At the harmonic transition-state theory on optB88-vdW//rev-vdW-DF2 level, the decomposition of Al(CH₃)₂Cl* to Al(CH₃)₂* + Cl* on the Al/Sc termination of Al₃Sc(111) in the presence of preadsorbed aluminum (16.4 atoms/nm²) (in-plane cell area 1.16 nm²) (remark: the same calculation in rev-vdW-DF2 missed its lab check on clean surfaces' barriers; the surface itself rearranges; may be too fast, as any rise to the separated fragments isn't counted) shows a log10 of the reactive sticking coefficient at 300 °C of 0.0.

At the harmonic transition-state theory on r2SCAN+rVV10//rev-vdW-DF2 level, the reaction RuCp2* → Ru(cyclo[CCHCHCHCH])(Cp)* + H* on Ru(10-15) precovered with 11.8 H per nm² (in-plane cell area 1.69 nm²) (remark: the same calculation in rev-vdW-DF2 missed its lab check on clean surfaces' barriers; may be too fast, as any rise to the separated fragments isn't counted) shows a log10 of the probability of reaction per impinging gas molecule at 300 °C, provided the layer does not block it of 0.0.

According to harmonic transition-state theory on rev-vdW-DF2, the bond-breaking step MoO₂Br₂* → MoO₂Br* + Br* on boron-precovered molybdenum (321), 16.2 B nm⁻² (in-plane cell area 1.11 nm²) (remark: this method missed its lab check on clean surfaces' barriers; the search may have missed a lower arrangement of the layer; may be too fast, as any rise to the separated fragments isn't counted) has a log10 of the reactive sticking coefficient at 300 °C of 0.0.

At the harmonic transition-state theory on rev-vdW-DF2 level, HI(a) → H(a) + I(a) on the (111) face of iridium precovered with iodine at 5.8 atoms/nm² (in-plane cell area 1.03 nm²) (remark: this method missed its lab check on clean surfaces' barriers; any barrier to entering the layer is left out) shows a log10 of the probability of reaction per impinging gas molecule at 300 °C, provided the layer does not block it of 0.0.

At the harmonic transition-state theory on RPBE//rev-vdW-DF2 level, the reaction Co(CO)3(NO)* → Co(CO)2(NO)* + CO* on Al/Co-terminated CoAl(110) precovered with 14.3 Al per nm² (0.91 nm² cell) (remark: the surface itself rearranges; only an estimate, as no saddle converged; may be too fast, as any rise to the separated fragments isn't counted) shows a log10 of the reactive sticking coefficient at 300 °C of 0.0.

At the harmonic transition-state theory on rev-vdW-DF2 level, the surface reaction SiHCl₃_ad → SiCl₃_ad + H_ad on Si-terminated WSi₂(112) (tetragonal phase) in the presence of 6.4 coadsorbed Br per nm² (in-plane cell area 1.24 nm²) (remark: this method missed its lab check on clean surfaces' barriers; the layer has a lower arrangement that the search missed; the barrier may be too high, as the path starts above the reactants' lowest state; the surface itself rearranges; the layer rearranges into a higher form than its reference, and a lower one may exist; may be too fast, as any rise to the separated fragments isn't counted) shows a log10 of the probability of reaction per impinging gas molecule at 300 °C, provided the layer does not block it of -14.4.

According to harmonic transition-state theory on RPBE//rev-vdW-DF2, the reaction Ni(EtCp)2* → Ni(cyclo[C(CHCH3)CHCHCHCH])(EtCp)* + H* on Ni/Si-terminated NiSi(111) precovered with 2.6 N(CH3)2 per nm² (in-plane cell area 1.54 nm²) (remark: any barrier to entering the layer is left out; may be too fast, as any rise to the separated fragments isn't counted) has a log10 of the probability of reaction per impinging gas molecule at 300 °C, provided the layer does not block it of -21.8.

At the harmonic transition-state theory on RPBE//rev-vdW-DF2 level, the reaction CoCp(CO)2* → Co(CO)2* + (Cp)* on Si-terminated CoSi2(111) precovered with 16.1 Si per nm² (in-plane cell area 1.49 nm²) (remark: DFT didn't follow the whole path; may be too fast, as any rise to the separated fragments isn't counted) shows a log10 of the reactive sticking coefficient at 300 °C of -12.8.